Computed values

With transition-state theory on r2SCAN+rVV10, we obtain for a single Al adatom at a densely packed step edge of Au(100) (remark: this method missed its lab check on barriers) an edge-diffusion jump rate per path along the base of the step at 25 °C of 61 s⁻¹, an edge-diffusion jump rate per path along the base of the step at 100 °C of 10000 s⁻¹, an edge-diffusion jump rate per path along the base of the step at 250 °C of 3.5e+06 s⁻¹ and an edge-diffusion jump rate per path along the base of the step at 400 °C of 8.8e+07 s⁻¹.